ωB97X-D3(BJ) run on gaseous SnH3(NMe2)⁺, doublet, cation of: (dimethylamido)trihydridotin finished: Hirshfeld charge on Sn = 0.61 e, q_Hirshfeld of each terminal H on the central Sn = -0.03 e, dimethylamido ligand charge (Hirshfeld) = 0.49 e, net Hirshfeld spin population at the Sn site = 0.02, Hirshfeld spin population of each monatomic H ligand on the central Sn = 0.01, Hirshfeld spin population of the NMe2 group = 0.96
PBEsol (partly with r2SCAN force constants) + T-matrix and Boltzmann transport run on 3C-silicon carbide in F-43m, W on the C site, 1E20 defects/cm3 of charge +4, W shifted off its lattice site (interstitial-like, adjacent vacancy), phonon scattering by carriers not included (remark: the same calculation in r2SCAN missed its lab check on dopants that give free carriers; the defect's scattering is probably a little low; may not be converged in the phonon mesh) finished: reduction in lattice thermal conductivity at room temperature = 81 %, 1/κ_defective − 1/κ_pristine at room temperature = 8.8 m K/kW